Crystal & Symmetry & System & Method & Remark & Result \\
\hline
monoclinic RbCl$_{2}$F (010) surface & Cm, No. 8 & 4.6 Å thin film & HISS & - & electron affinity χ 2.8 eV \\
trigonal HfPt$_{3}$Se$_{6}$Te$_{2}$ & P3m1, No. 156 & neutral platinum-on-tellurium antisite (site 1 of 2), 36-atom supercell, elemental reference states & SevenNet-0 (machine-learned potential) & doubtful: it includes the strain energy of another functional's geometry & E$_{form}$ 2.2 eV \\
orthorhombic Sc$_{3}$Rh (001) surface & Pnma, No. 62 & 9.0 Å thin film & PET-OMat-S (machine-learned potential) & - & surface energy γ 1.3 J/m² \\
tetragonal Zr$_{4}$RuPd & P4/mmm, No. 123 & neutral ruthenium vacancy defect, 24-atom host supercell & HSE & - & D(E) averaged from about 0.4 eV below to about 0.4 eV above E$_{F}$ 0.613 states/eV per atom \\
tetragonal CuAl$_{7}$ & P4/mmm, No. 123 & silver on the copper site, on 1 of 8 sublattice sites & GGA-PBEsol & - & energy of substitution 0.2 eV \\
rhombohedral Mg$_{2}$SeTe & R3m, No. 160 & neutral selenium self-interstitial, 52-atom host supercell & HSE & - & maximum change in position of a host atom 1.225 Å \\
hexagonal Sc$_{3}$Ni$_{2}$In$_{4}$ & P-6, No. 174 & cadmium on the indium site (11-fold site), on 1 of 12 sublattice sites & GGA-PBEsol & - & energy of substitution 0.1 eV \\
hexagonal Sc$_{2}$CoAl$_{3}$ & P6$_{3}$/mmc, No. 194 & neutral scandium vacancy defect, 36-atom supercell, elemental reference states & r²SCAN+rVV10 & doubtful: it includes the strain energy of another functional's geometry & E$_{form}$ 2.9 eV \\
monoclinic MgScZn$_{3}$ & P2$_{1}$/m, No. 11 & neutral scandium vacancy defect, 40-atom host supercell & GGA-PBEsol & - & D(E) averaged from about 0.4 eV below to about 0.4 eV above E$_{F}$ 0.513 states/eV per atom \\
tetragonal SrMg$_{2}$PtGe & I4mm, No. 107 & neutral germanium vacancy defect, 25-atom host supercell & r²SCAN & - & mean outward displacement of first-shell atoms from the defect site 0.076 Å; maximum change in position of a host atom 0.094 Å \\
Ti5Pt5Ge3Si2 & R3m & - & optB86b-vdW & - & theoretical widest gap in the density of states around E$_{F}$ 0.902 eV; theoretical E$_{LUMO}$ − E$_{HOMO}$ 0.902 eV \\
rhombohedral BaIr & R-3m, No. 166 & neutral iridium vacancy defect, 28-atom host supercell & r²SCAN & doubtful & D(E) averaged from about 0.4 eV below to about 0.4 eV above E$_{F}$ 0.767 states/eV per atom; spin polarization around the Fermi energy -14.09 %; total spin moment per cell 6.494 Bohr magnetons \\
tetragonal TiV$_{4}$Pt$_{5}$ (110) surface & P4/mmm, No. 123 & 5.7 Å thin film & r²SCAN+D3(BJ) & - & electron work function 4.6 eV \\
YInSe2 & R3m & (11-20) surface, 8.1 Å film & r²SCAN+SOC & - & electron affinity χ 2.9 eV \\
tetragonal Sr$_{2}$AgSbO$_{6}$ & I4/m, No. 87 & - & DD-r²SCANH & - & theoretical electronic band gap 2.0 eV \\
orthorhombic MgCdS$_{2}$ (010) surface & Pna2$_{1}$, No. 33 & 12.2 Å thin film & r²SCAN & - & surface energy γ 0.5 J/m² \\